First-principles data

compound, symmetry, case, theory, result
CdCu2SiSe4, I-42m, temperature: 300, r2SCAN, "r2SCAN-BTE phonon thermal conductivity at 300 K, maximised over all directions 3.58 W/(m K); κ_L (avg., isotopically pure, 300 K, r2SCAN-BTE) 3.42 W/(m K); proportion of heat-carrying phonon scattering due to four-phonon interactions in an r2SCAN BTE calculation at 300 K 17.4 %; mean free path above which phonons carry half of the heat at 300 K (Boltzmann transport, r²SCAN) 134.1 nm; a-axis lattice thermal conductivity at 300 K (r2SCAN, phonon BTE) 3.58 W/(m K); κ_ph(300 K) parallel to b from the Peierls–Boltzmann equation at the r²SCAN level 3.58 W/(m K)"
Cd2TeSe, P-4m2, -, r2SCAN+rVV10, "r2SCAN-BTE phonon thermal conductivity at 300 K, maximised over all directions 3.63 W/(m K)"
Al2C3N6, R-3c, -, r2SCAN, "r2SCAN-BTE phonon thermal conductivity at 300 K, maximised over all directions 18.45 W/(m K)"
GaZn2O2N, Cmc21, temperature: 300, r2SCAN, "r2SCAN-BTE phonon thermal conductivity at 300 K, maximised over all directions 41.51 W/(m K); κ_L (avg., isotopically pure, 300 K, r2SCAN-BTE) 38.88 W/(m K); proportion of heat-carrying phonon scattering due to four-phonon interactions in an r2SCAN BTE calculation at 300 K 8.6 %; mean free path above which phonons carry half of the heat at 300 K (Boltzmann transport, r²SCAN) 169.4 nm; a-axis lattice thermal conductivity at 300 K (r2SCAN, phonon BTE) 41.51 W/(m K); κ_ph(300 K) parallel to b from the Peierls–Boltzmann equation at the r²SCAN level 26.55 W/(m K)"
bromellite (BeO), -, -, r2SCAN, "r2SCAN-BTE phonon thermal conductivity at 300 K, maximised over all directions 380.94 W/(m K)"
BiY3S6, P21/m, -, r2SCAN+rVV10, "r2SCAN-BTE phonon thermal conductivity at 300 K, maximised over all directions 1.90 W/(m K)"
Li5TaO5, C2/m, -, r2SCAN, "r2SCAN-BTE phonon thermal conductivity at 300 K, maximised over all directions 7.82 W/(m K)"
SnZrO4, P2/c, temperature: 300, r2SCAN, "r2SCAN-BTE phonon thermal conductivity at 300 K, maximised over all directions 14.12 W/(m K); κ_L (avg., isotopically pure, 300 K, r2SCAN-BTE) 12.60 W/(m K); proportion of heat-carrying phonon scattering due to four-phonon interactions in an r2SCAN BTE calculation at 300 K 2.6 %; mean free path above which phonons carry half of the heat at 300 K (Boltzmann transport, r²SCAN) 46.8 nm; a-axis lattice thermal conductivity at 300 K (r2SCAN, phonon BTE) 13.83 W/(m K); κ_ph(300 K) parallel to b from the Peierls–Boltzmann equation at the r²SCAN level 10.02 W/(m K)"